Calculations on In3GaSb4 in I-42m with PET-OMat-S (machine-learned potential) yield a bulk modulus of 37 GPa. With MACE-MPA-0+D3(BJ) (machine-learned potential), we obtain for HfSeH2 in R-3m a bulk modulus of 56 GPa. With DFT (PBEsol), we obtain for Mg2Cd3Se3S2 in Cm a bulk modulus of 53 GPa. Calculations on ZnHgIn2F10 in P-1 with DFT (PBEsol) yield a bulk modulus of 35 GPa.